First-principles data

Calculations on La₂Bi₄O₉ (space group C2, No. 5) with r²SCANh yield a calculated direct band gap of 2.69 eV, a calculated band gap with SOC of 2.51 eV, a mass density of 8.29 g/cm³ and an E_hull (compound itself excluded from the hull) of 69 meV per atom.